We ran PBE on Ge substituting for Si in TiTaSi2 (space group Immm) (1 in 16) and found that its lattice constant a is 3.579 Å, its lattice constant b is 4.556 Å, its lattice constant c is 7.536 Å, its mean distance from the doped site to its 12 nearest neighbours is 2.860 Å and its change in volume per atom is 0.583 %.

When WSnS4 (space group Pmma) is calculated with PBE+D3(BJ), the formation energy is -0.43 eV/atom.